We ran r²SCAN on rhombohedral MgSe$_4$TeZn$_4$ [R3m, rhombohedral] (on the lattice of CdZn4Se4Te) and found that its CBM effective mass is 0.13 m₀.
When hexagonal GaMn$_6$Sn$_5$Zr [P-6m2, hexagonal] is calculated with SevenNet-l3i5 (machine-learned potential), the Hill-averaged shear modulus G$_H$ is 52.92 GPa, the Young's modulus E in the Hill approximation is 136.4 GPa, the elastic modulus C$_{11}$ is 188.6 GPa, the elastic modulus C$_{12}$ is 76.47 GPa, the elastic modulus C$_{13}$ is 54.23 GPa and the elastic modulus C$_{33}$ is 219.2 GPa.
When cubic MgMo$_5$Se$_8$ [F-43m, cubic] is calculated with PET-OMat-S (machine-learned potential), the lowest zone-centre optic mode frequency (negative when imaginary) is 64.87 1/cm.
We ran SevenNet-0 (machine-learned potential) on PtNi6Au [P4/mmm] (-2.25% biaxial strain in the (001) plane, other dimensions held) and found that its elastic strain energy is 18.04 meV/atom and its half-trace of the in-plane stress tensor (compression negative) is -11.14 GPa.
We ran PBEsol on tetragonal Al$_8$CoPt$_2$Ru$_5$ [I4/mmm, tetragonal] and found that its volume is 13.2 Å^3/atom.
When B20 chromium monogermanide [P2$_1$3, cubic] (-1.5% uniaxial strain along [111]) is calculated with PBEsol, the calculated VBM–CBM gap is 0.00 eV.
When CrPd3 [I4/mmm] (-0.8% biaxial strain in the (001) plane) is calculated with PBEsol+DMFT, the max. long-lived d moment (PM state) is 4.055 Bohr magnetons and the maximum instantaneous local moment of a d shell is 4.190 Bohr magnetons.
When tetragonal O$_4$Sr$_2$W [I4/mmm, tetragonal] (+3% biaxial strain in the (100) plane, other dimensions held) is calculated with vdW-DF3-opt2, the electronic density of states near the Fermi level (within about 0.2 eV) is 0.355 states/eV per atom, the elastic strain energy is 22.77 meV/atom and the half-trace of the in-plane stress tensor (compression negative) is 8.418 GPa.
We ran MACE-MPA-0 (machine-learned potential) on tetragonal Co$_3$Fe$_4$Mn [I4/mmm, tetragonal] and found that its lowest zone-centre optic mode frequency (negative when imaginary) is 163.3 1/cm.
When orthorhombic CuIrMgZn [Pmmm, orthorhombic] is calculated with HSE06, the electronic density of states near the Fermi level (within about 0.2 eV) is 0.209 states/eV per atom and the Fermi velocity averaged over the Fermi surface is 8.955 10⁵ m/s.
When orthorhombic AlIn$_7$P$_8$ [Amm2, orthorhombic] is calculated with r2SCAN+D3(BJ) (remark: without LO-TO splitting), the highest optical phonon frequency at Γ is 410 1/cm.
We ran PBEsol on tetragonal InN$_6$Sc$_5$ [P4/mmm, tetragonal] and found that its E$_{form}$ is -1.72 eV/atom.